First-principles data

formula; case; theory; remark; result
amorphous In-Zn oxide (In:Zn = 1:5); "O atom (bonded to 1 In and 3 Zn; 2.85 Å from the defect) at interstitial H (charge -1; as H on metal; nearest metals Zn at 1.6 Å, Zn at 1.7 Å, Zn at 2.9 Å, Zn at 3.2 Å and Zn at 3.2 Å)"; DFT (r2SCAN); "not checked against measurements; a learned potential made the glass; usually not the lowest form at this charge; includes a lasting rearrangement of the glass; without the cell's charged background, about 0.2 eV higher per unit of positive charge; with the core hole its sign may differ"; "initial-state O 1s core-level binding energy shift relative to the O average in the defect-free film -0.11 eV; initial-state ΔBE(O 1s) vs. the same atom without the defect -0.42 eV"
non-crystalline In-Ga oxide of metal composition In:Ga = 1:2; "O atom (bonded to 3 Ga; 3.30 Å from the defect) at interstitial H (charge -1; as H on metal; nearest metals Ga at 1.5 Å, Ga at 2.8 Å, Ga at 3.0 Å, Ga at 3.3 Å and In at 3.4 Å)"; DFT (r2SCAN); "not checked against measurements; a learned potential made the glass; usually not the lowest form at this charge; without the cell's charged background, about 0.2 eV higher per unit of positive charge; with the core hole its sign may differ"; "initial-state O 1s core-level binding energy shift relative to the O average in the defect-free film 0.21 eV; initial-state ΔBE(O 1s) vs. the same atom without the defect 0.02 eV"
non-crystalline Ga-Zn oxide of metal composition Ga:Zn = 5:1; "O atom (bonded to 3 Ga and 1 Zn; 3.92 Å from the defect) at interstitial H (charge -1; as H on metal; nearest metals Ga at 1.6 Å, Zn at 1.9 Å, Ga at 3.0 Å, Ga at 3.2 Å and Ga at 3.2 Å)"; DFT (r2SCAN); "not checked against measurements; a learned potential made the glass; usually not the lowest form at this charge; without the cell's charged background, about 0.2 eV higher per unit of positive charge; with the core hole its sign may differ"; "initial-state O 1s core-level binding energy shift relative to the O average in the defect-free film 0.39 eV; initial-state ΔBE(O 1s) vs. the same atom without the defect -0.04 eV"
non-crystalline Ga-Zn oxide of metal composition Ga:Zn = 2:1; "O atom (bonded to 1 Ga and 2 Zn; 3.19 Å from the defect) at an O vacancy (charge 0; the missing O was bonded to 3 Ga; nearest metals Ga at 1.3 Å, Ga at 1.8 Å, Ga at 2.9 Å, Zn at 3.4 Å and Ga at 3.5 Å)"; DFT (r2SCAN); "not checked against measurements; a learned potential made the glass; includes a lasting rearrangement of the glass; with the core hole its sign may differ"; "initial-state O 1s core-level binding energy shift relative to the O average in the defect-free film -0.56 eV; initial-state ΔBE(O 1s) vs. the same atom without the defect -0.07 eV"
amorphous In-Ga-Zn oxide (In:Ga:Zn = 2:3:1); "O atom (bonded to 2 In and 1 Ga; 3.44 Å from the defect) at an O vacancy (charge 0; the missing O was bonded to 2 In and 2 Ga; nearest metals Ga at 1.6 Å, In at 2.0 Å, In at 2.2 Å, Ga at 2.2 Å and Zn at 3.5 Å)"; DFT (r2SCAN); "not checked against measurements; a learned potential made the glass; with the core hole its sign may differ"; "initial-state O 1s core-level binding energy shift relative to the O average in the defect-free film 0.04 eV; initial-state ΔBE(O 1s) vs. the same atom without the defect 0.02 eV"
non-crystalline In-Zn oxide of metal composition In:Zn = 1:2; "O atom (bonded to 3 In and 1 Zn; 2.96 Å from the defect) at an O vacancy holding one H (charge -1; as H on metal; the missing O was bonded to 3 In and 1 Zn; nearest metals In at 2.2 Å, In at 2.2 Å, Zn at 2.3 Å, In at 2.3 Å and In at 3.1 Å)"; DFT (r2SCAN); "not checked against measurements; a learned potential made the glass; it may ionize in a larger cell; metals trap two of the electrons, and in HSE06 such forms are almost never as stable as charge +1; without the cell's charged background, about 0.2 eV higher per unit of positive charge; with the core hole its sign may differ"; "initial-state O 1s core-level binding energy shift relative to the O average in the defect-free film 0.36 eV; initial-state ΔBE(O 1s) vs. the same atom without the defect 0.08 eV"
amorphous In-Ga-Zn oxide (In:Ga:Zn = 3:1:1); "O atom (bonded to 4 In; 3.23 Å from the defect) at interstitial H (charge -1; as H on metal; nearest metals In at 1.7 Å, Ga at 2.4 Å, Ga at 2.9 Å, In at 2.9 Å and In at 3.2 Å)"; DFT (r2SCAN); "not checked against measurements; a learned potential made the glass; usually not the lowest form at this charge; without the cell's charged background, about 0.2 eV higher per unit of positive charge; with the core hole its sign may differ"; "initial-state O 1s core-level binding energy shift relative to the O average in the defect-free film 0.23 eV; initial-state ΔBE(O 1s) vs. the same atom without the defect 0.00 eV"
amorphous In-Ga-Zn oxide (In:Ga:Zn = 1:3:6); "O atom (bonded to 1 In, 1 Ga and 2 Zn; 3.46 Å from the defect) at an O vacancy with one H 4.0 Å away (charge -1; as H on metal; the missing O was bonded to 2 Ga and 2 Zn; the metals nearest to the vacant site are Ga at 1.3 Å, Zn at 1.8 Å, Zn at 2.0 Å, Zn at 3.1 Å and Ga at 3.6 Å)"; DFT (r2SCAN); "not checked against measurements; a learned potential made the glass; metals trap two of the electrons, and in HSE06 such forms are almost never as stable as charge +1; includes a lasting rearrangement of the glass; without the cell's charged background, about 0.2 eV higher per unit of positive charge; with the core hole its sign may differ"; "initial-state O 1s core-level binding energy shift relative to the O average in the defect-free film 0.24 eV; initial-state ΔBE(O 1s) vs. the same atom without the defect -0.08 eV"
non-crystalline Ga-Zn oxide of metal composition Ga:Zn = 1:1; "O atom (bonded to 1 Ga and 2 Zn; 3.05 Å from the defect) at an O vacancy with one H 4.0 Å away (charge -1; as H on metal; the missing O was bonded to 2 Ga and 2 Zn; the metals nearest to the vacant site are Ga at 1.3 Å, Zn at 1.8 Å, Zn at 2.1 Å, Zn at 3.2 Å and Zn at 3.4 Å)"; DFT (r2SCAN); "not checked against measurements; a learned potential made the glass; metals trap two of the electrons; without the cell's charged background, about 0.2 eV higher per unit of positive charge; with the core hole its sign may differ"; "initial-state O 1s core-level binding energy shift relative to the O average in the defect-free film -0.49 eV; initial-state ΔBE(O 1s) vs. the same atom without the defect -0.01 eV"
amorphous mixed oxide of indium, gallium and zinc in the atomic proportions 2:1:2; "O atom (bonded to 2 In and 2 Zn; to 1 In and 2 Zn without the defect; 2.98 Å from the defect) at an O vacancy (charge +2; the missing O was bonded to 1 In and 3 Zn; nearest metals Zn at 1.9 Å, Zn at 2.4 Å, Zn at 2.4 Å, In at 2.6 Å and Zn at 3.1 Å)"; DFT (r2SCAN); "not checked against measurements; a learned potential made the glass; without the cell's charged background, about 0.2 eV higher per unit of positive charge; with the core hole its sign may differ"; "initial-state O 1s core-level binding energy shift relative to the O average in the defect-free film -0.12 eV; initial-state ΔBE(O 1s) vs. the same atom without the defect 0.36 eV"
amorphous In-Ga-Zn oxide (In:Ga:Zn = 1:1:2); "O atom (bonded to 2 In and 2 Zn; 3.54 Å from the defect) at an O vacancy (charge +2; the missing O was bonded to 1 Ga and 3 Zn; nearest metals Zn at 2.1 Å, Zn at 2.3 Å, Ga at 2.9 Å, Zn at 2.9 Å and Zn at 3.4 Å)"; DFT (r2SCAN); "not checked against measurements; a learned potential made the glass; without the cell's charged background, about 0.2 eV higher per unit of positive charge; with the core hole its sign may differ"; "initial-state O 1s core-level binding energy shift relative to the O average in the defect-free film 0.06 eV; initial-state ΔBE(O 1s) vs. the same atom without the defect 0.10 eV"
non-crystalline In-Zn oxide of metal composition In:Zn = 5:1; "O atom (bonded to 3 In; 3.42 Å from the defect) at interstitial H (charge -1; as a hydroxyl; nearest metals In at 2.6 Å, In at 3.0 Å, In at 3.0 Å, In at 3.3 Å and In at 3.3 Å)"; DFT (r2SCAN); "not checked against measurements; a learned potential made the glass; the structure isn't a minimum in HSE06; it may ionize in a larger cell; metals trap two of the electrons, and in HSE06 such forms are almost never as stable as charge +1; includes a lasting rearrangement of the glass; without the cell's charged background, about 0.2 eV higher per unit of positive charge; with the core hole its sign may differ"; "initial-state O 1s core-level binding energy shift relative to the O average in the defect-free film 0.35 eV; initial-state ΔBE(O 1s) vs. the same atom without the defect 0.55 eV"
amorphous-phase Ga2O3; "O atom (bonded to 3 Ga; 3.04 Å from the defect) at interstitial H (charge -1; as H on metal; nearest metals Ga at 1.6 Å, Ga at 1.8 Å, Ga at 2.8 Å, Ga at 2.8 Å and Ga at 3.0 Å)"; DFT (r2SCAN); "not checked against measurements; a learned potential made the glass; usually not the lowest form at this charge; includes a lasting rearrangement of the glass; without the cell's charged background, about 0.2 eV higher per unit of positive charge; with the core hole its sign may differ"; "initial-state O 1s core-level binding energy shift relative to the O average in the defect-free film -0.13 eV; initial-state ΔBE(O 1s) vs. the same atom without the defect 0.06 eV"
amorphous InGaZnO4 cooled from the melt at 3 K/ps; "O atom (bonded to 1 In, 1 Ga and 1 Zn; to 2 In, 1 Ga and 1 Zn without the defect; 2.44 Å from the defect) at an O vacancy (charge +2; the missing O was bonded to 1 Ga and 2 Zn; nearest metals Zn at 2.1 Å, Ga at 2.1 Å, Zn at 2.9 Å, In at 2.9 Å and Ga at 3.1 Å)"; DFT (r2SCAN); "not checked against measurements; a learned potential made the glass; includes a lasting rearrangement of the glass; without the cell's charged background, about 0.2 eV higher per unit of positive charge; with the core hole its sign may differ"; "initial-state O 1s core-level binding energy shift relative to the O average in the defect-free film -0.27 eV; initial-state ΔBE(O 1s) vs. the same atom without the defect -0.24 eV"
non-crystalline Ga-Zn oxide of metal composition Ga:Zn = 1:2; "O vacancy holding one H (charge -1; with two electrons trapped on metals)"; DFT (r2SCAN); "not checked against measurements; a learned potential made the glass; without the cell's charged background, about 0.2 eV higher per unit of positive charge; with the core hole its sign may differ; some sites may ionize in a larger cell; some sites include a lasting rearrangement of the glass; most sites are probably less stable than at charge +1"; "average over 23 defect sites of the mean initial-state O 1s core-level binding-energy shift of O atoms within 4 Å of the defect, relative to the same atoms without the defect -0.11 eV; initial-state O 1s core-electron binding energy shift (ΔCEBE) from the same atoms in the defect-free host, averaged over O within 4 Å of the defect, minimum of 23 sites sampled -0.27 eV; initial-state O 1s binding energy shift (averaged over O atoms within 4 Å of the defect, relative to the same atoms in the defect-free structure, maximum of 23 sites) 0.12 eV"
non-crystalline In-Zn oxide of metal composition In:Zn = 2:1; "O atom (bonded to 1 In and 3 Zn; 3.11 Å from the defect) at an O vacancy (charge +2; the missing O was bonded to 1 In and 3 Zn; nearest metals Zn at 1.9 Å, Zn at 2.3 Å, Zn at 2.4 Å, In at 2.5 Å and In at 3.3 Å)"; DFT (r2SCAN); "not checked against measurements; a learned potential made the glass; without the cell's charged background, about 0.2 eV higher per unit of positive charge; with the core hole its sign may differ"; "initial-state O 1s core-level binding energy shift relative to the O average in the defect-free film 0.15 eV; initial-state ΔBE(O 1s) vs. the same atom without the defect 0.09 eV"
non-crystalline In-Zn oxide of metal composition In:Zn = 1:3; "O atom (bonded to 4 Zn; 3.04 Å from the defect) at an O vacancy with one H 3.0 Å away (charge -1; as H on metal; the missing O was bonded to 1 In and 3 Zn; the metals nearest to the vacant site are Zn at 1.4 Å, Zn at 1.5 Å, In at 2.1 Å, Zn at 2.5 Å and Zn at 3.2 Å)"; DFT (r2SCAN); "not checked against measurements; a learned potential made the glass; it may ionize in a larger cell; metals trap two of the electrons, and in HSE06 such forms are almost never as stable as charge +1; without the cell's charged background, about 0.2 eV higher per unit of positive charge; with the core hole its sign may differ"; "initial-state O 1s core-level binding energy shift relative to the O average in the defect-free film 0.23 eV; initial-state ΔBE(O 1s) vs. the same atom without the defect -0.26 eV"
non-crystalline In-Ga oxide of metal composition In:Ga = 1:5; "O atom (bonded to 3 Ga; 3.58 Å from the defect) at an O vacancy holding one H (charge -1; as H on metal; the missing O was bonded to 3 Ga; nearest metals Ga at 1.8 Å, Ga at 1.8 Å, Ga at 2.0 Å, Ga at 3.3 Å and Ga at 3.6 Å)"; DFT (r2SCAN); "not checked against measurements; a learned potential made the glass; metals trap two of the electrons, and in HSE06 such forms are almost never as stable as charge +1; without the cell's charged background, about 0.2 eV higher per unit of positive charge; with the core hole its sign may differ"; "initial-state O 1s core-level binding energy shift relative to the O average in the defect-free film 0.24 eV; initial-state ΔBE(O 1s) vs. the same atom without the defect -0.38 eV"
amorphous In-Ga-Zn oxide (In:Ga:Zn = 1:4:1); "O atom (bonded to 3 Ga and 1 Zn; to 2 Ga and 1 Zn without the defect; 2.47 Å from the defect) at interstitial H (charge -1; as H on metal; nearest metals Ga at 1.7 Å, Zn at 1.9 Å, Zn at 2.6 Å, Ga at 3.1 Å and Ga at 3.3 Å)"; DFT (r2SCAN); "not checked against measurements; a learned potential made the glass; usually not the lowest form at this charge; without the cell's charged background, about 0.2 eV higher per unit of positive charge; with the core hole its sign may differ"; "initial-state O 1s core-level binding energy shift relative to the O average in the defect-free film 0.73 eV; initial-state ΔBE(O 1s) vs. the same atom without the defect 0.28 eV"
amorphous mixed oxide of indium, gallium and zinc in the atomic proportions 1:3:2; "O atom (bonded to 2 Ga and 1 Zn; 3.71 Å from the defect) at an O vacancy (charge +2; the missing O was bonded to 3 Ga and 1 Zn; nearest metals Ga at 2.1 Å, Ga at 2.3 Å, Ga at 2.3 Å, Zn at 2.4 Å and Ga at 3.0 Å)"; DFT (r2SCAN); "not checked against measurements; a learned potential made the glass; without the cell's charged background, about 0.2 eV higher per unit of positive charge; with the core hole its sign may differ"; "initial-state O 1s core-level binding energy shift relative to the O average in the defect-free film 0.17 eV; initial-state ΔBE(O 1s) vs. the same atom without the defect 0.15 eV"
amorphous In-Ga-Zn oxide (In:Ga:Zn = 3:2:1); "O atom (bonded to 3 In and 1 Ga; to 2 In and 1 Ga without the defect; 2.51 Å from the defect) at an O vacancy with one H 6.8 Å away (charge +1; as H on metal; the missing O was bonded to 2 In, 1 Ga and 1 Zn; the metals nearest to the vacant site are Zn at 1.9 Å, In at 1.9 Å, Ga at 2.3 Å, In at 2.5 Å and In at 3.4 Å)"; DFT (r2SCAN); "not checked against measurements; a learned potential made the glass; includes a lasting rearrangement of the glass; without the cell's charged background, about 0.2 eV higher per unit of positive charge; with the core hole its sign may differ"; "initial-state O 1s core-level binding energy shift relative to the O average in the defect-free film -0.05 eV; initial-state ΔBE(O 1s) vs. the same atom without the defect 0.22 eV"
amorphous-phase In2O3; "O atom (neighbours In at 2.11 Å (which has 6 O), In at 2.13 Å (6 O), In at 2.20 Å (5 O), In at 2.35 Å (6 O); 2.3 Å from the defect) at an O vacancy (charge +2; the missing O was bonded to 4 In; nearest metals In at 2.1 Å, In at 2.3 Å, In at 2.6 Å, In at 2.7 Å and In at 3.3 Å)"; DFT (r2SCAN); "not checked against measurements; a learned potential made the glass; without the cell's charged background, about 0.2 eV higher per unit of positive charge; with the core hole its sign may differ"; "initial-state O 1s core-level binding energy shift relative to the O average in the defect-free film 0.38 eV; initial-state ΔBE(O 1s) vs. the same atom without the defect 0.66 eV"
amorphous In-Ga-Zn oxide (In:Ga:Zn = 5:1:3); "O atom (bonded to 1 In, 1 Ga and 2 Zn; 3.31 Å from the defect) at interstitial H (charge -1; as a hydroxyl; nearest metals Ga at 2.3 Å, Zn at 2.4 Å, In at 2.7 Å, Zn at 2.8 Å and In at 2.9 Å)"; DFT (r2SCAN); "not checked against measurements; a learned potential made the glass; it may ionize in a larger cell; metals trap two of the electrons, and in HSE06 such forms are almost never as stable as charge +1; includes a lasting rearrangement of the glass; without the cell's charged background, about 0.2 eV higher per unit of positive charge; with the core hole its sign may differ"; "initial-state O 1s core-level binding energy shift relative to the O average in the defect-free film 0.00 eV; initial-state ΔBE(O 1s) vs. the same atom without the defect 0.46 eV"
non-crystalline In-Ga oxide of metal composition In:Ga = 2:1; "O atom (bonded to 1 In and 2 Ga; 2.95 Å from the defect) at interstitial H (charge +1; as a hydroxyl; nearest metals Ga at 2.2 Å, Ga at 2.5 Å, In at 2.7 Å, In at 2.8 Å and Ga at 2.8 Å)"; DFT (r2SCAN); "not checked against measurements; a learned potential made the glass; without the cell's charged background, about 0.2 eV higher per unit of positive charge; with the core hole its sign may differ"; "initial-state O 1s core-level binding energy shift relative to the O average in the defect-free film 0.42 eV; initial-state ΔBE(O 1s) vs. the same atom without the defect 0.14 eV"